Calculations on tetragonal RbBe4As3 (P4/mmm) (constrained to the CsBe4As3 lattice) with HSE06 yield a mean distance to the nearest neighbour of 2.453 Å and a mean distance from the Rb site to its 20 nearest neighbours of 3.895 Å.

Calculations on tetragonal PbGe3 (I-42d) with HSE06 (remark: doubtful: it includes the strain energy of another functional's geometry) yield an energy of formation of 0.16 eV per atom.